Simulation summary

GFN1-xTB (tight binding) run on Ga7NP6 (I-4m2, no. 119) finished: atomic volume = 21 Å³/atom
optPBE-vdW run on HfTi2S6 (P-31m) finished: atomic volume = 21 Å³/atom
DFT-PBEsol run on Pd4TeSe7 (P3m1) finished: atomic volume = 20 Å³/atom
r2SCAN+SOC run on VWNb2C4 (P3m1, no. 156) finished: atomic volume = 11 Å³/atom